HSE06 gives NbAl5 (R32) a lowest q = 0 optical phonon frequency ν_opt (minus sign if imaginary) of 156.4 1/cm.